{"compound": "isolated slab with 6 metal-atom layers built from bulk P42/nmc ZrO2 in the (110) orientation", "system": "NH3 adsorbed on both surfaces at 2 per 26 Å² each, indexed to lattice parameters 3.6, 3.6 and 5.2 Å", "method": "r2SCAN+rVV10", "remark": "not checked against measurements; it may have no barrier to the lower form; only metastable", "layer-averaged bond length for cation layer 1 (layer 1 outermost, both faces averaged) [Å]": 2.161, "layer-averaged bond length for cation layer 2 (layer 1 outermost, both faces averaged) [Å]": 2.139, "layer-averaged bond length for cation layer 3 (layer 1 outermost, both faces averaged) [Å]": 2.156}
{"compound": "Pca2_1 Hf0.5Zr0.5O2 (011) slab in vacuum (8 cation layers)", "system": "polarization along the c axis, alternating Hf/Zr layers, coverage of 1 H2O per 37 Å² on each surface", "method": "r2SCAN+rVV10", "remark": "not checked against measurements; it may have no barrier to the lower form; only metastable", "mean nearest-neighbor cation–anion distance in cation layer 1 from the polarization's positive face [Å]": 2.091, "mean nearest-neighbor cation–anion distance in cation layer 2 from the polarization's positive face [Å]": 2.148, "mean nearest-neighbor cation–anion distance in cation layer 3 from the polarization's positive face [Å]": 2.117, "mean nearest-neighbor cation–anion distance in cation layer 4 from the polarization's positive face [Å]": 2.127, "mean nearest-neighbor cation–anion distance in cation layer 5 from the polarization's positive face [Å]": 2.118, "mean nearest-neighbor cation–anion distance in cation layer 6 from the polarization's positive face [Å]": 2.127}
{"compound": "Pca2_1 HfO2 (110) slab in vacuum (8 cation layers)", "system": "polar axis ∥ c, biaxial strain ε = -1.5%, uncapped", "method": "r2SCAN+rVV10", "remark": "not checked against measurements", "layer-averaged bond length for cation layer 1 (layer 1 outermost, both faces averaged) [Å]": 2.054, "layer-averaged bond length for cation layer 2 (layer 1 outermost, both faces averaged) [Å]": 2.114, "layer-averaged bond length for cation layer 3 (layer 1 outermost, both faces averaged) [Å]": 2.115, "layer-averaged bond length for cation layer 4 (layer 1 outermost, both faces averaged) [Å]": 2.119}